First-principles data

We ran r2SCAN on Ni2InGa [Pmm2, No. 25] and found that its atomic volume is 15.6 Å^3/atom.
We ran HSE06+D3 on BaAg2Te2 [Pnma, No. 62] and found that its atomic volume is 28.3 Å^3/atom.
We ran PBEsol on Nb3Tc4ZnSi [I4mm, No. 107] and found that its atomic volume is 14.8 Å^3/atom.
We ran r2SCAN on FeCo6Si3 [P21/m] and found that its atomic volume is 10.7 Å^3/atom.
We ran r2SCAN+rVV10 on TiSnCl6 [R3] and found that its atomic volume is 25.0 Å^3/atom.
We ran r2SCAN on YAlTeO6 [P-31c, No. 163] and found that its atomic volume is 11.9 Å^3/atom.
We ran r2SCAN on Na7C8S3 [Pmm2, No. 25] and found that its atomic volume is 17.2 Å^3/atom.
When TlHf3S6 [P-3m1] is calculated with r2SCAN+rVV10, the atomic volume is 22.6 Å^3/atom.
We ran r2SCAN+U on Li4Ag3Fe2Cr3O16 [R3m] and found that its atomic volume is 11.0 Å^3/atom.
We ran r2SCANh on Cs16NaLi7Ta8O32 [P1, No. 1] and found that its atomic volume is 19.7 Å^3/atom.
We ran r2SCAN on CuRhTe2 [P-3m1] and found that its atomic volume is 20.4 Å^3/atom.
When CdZnSeS [P3m1, No. 156] is calculated with r2SCAN+rVV10, the atomic volume is 23.7 Å^3/atom.
When NiPd3O6 [Pmc21, No. 26] is calculated with r2SCAN+U, the atomic volume is 11.0 Å^3/atom.
We ran r2SCAN on Ta3GaC [Cmcm, No. 63] and found that its atomic volume is 14.6 Å^3/atom.
We ran r2SCAN on TaBi7H2 [P-3, No. 147] and found that its atomic volume is 28.2 Å^3/atom.
We ran r2SCAN on Mg2Rh2B [Cmmm, No. 65] and found that its atomic volume is 14.0 Å^3/atom.
We ran r2SCAN on Cr3Re2C4 [R3m] and found that its atomic volume is 9.4 Å^3/atom.
When FeB2P3O12 [C2, No. 5] is calculated with r2SCAN+U, the atomic volume is 10.7 Å^3/atom.
When SrY2H4O2 [I4/mmm, No. 139] is calculated with r2SCAN, the atomic volume is 14.0 Å^3/atom.
We ran r2SCAN on VGe [P213, No. 198] and found that its atomic volume is 14.2 Å^3/atom.
We ran r2SCAN+rVV10 on Cs4Si4Te3Se7 [P213, No. 198] and found that its atomic volume is 37.9 Å^3/atom.
When YBiTiO5 [Pnma, No. 62] is calculated with HSE06+D3, the atomic volume is 13.7 Å^3/atom.
When InGaSe3 [P61, No. 169] is calculated with r2SCAN+rVV10, the atomic volume is 26.5 Å^3/atom.
We ran r2SCAN on Zn2Re2O9 [C2/m, No. 12] and found that its atomic volume is 15.7 Å^3/atom.